DFT results

compound  space group  system  method  result
Ta3V3Co10  Imm2  -  r2SCAN meta-GGA  volume 12 Å³/atom
Ba4SrAu5  P4/mmm  (110) surface, 8.3 Å film  HSE06 hybrid DFT  density of states within about 0.2 eV of the Fermi level 0.745 states/eV per atom
Ir5InGa4  P4/mmm  -  r2SCAN meta-GGA  lattice constant a 2.993 Å; lattice constant c 16.13 Å; density 15.57 g/cm³; mean distance to the nearest neighbour 2.613 Å; shortest distance between two atoms 2.564 Å
Ba2La4Sb3O2  I4/mmm  neutral boron at an interstitial site (B_i), relative to the pure elements, supercell of 33 atoms  SevenNet-0 (machine-learned potential)  formation energy 2.3 eV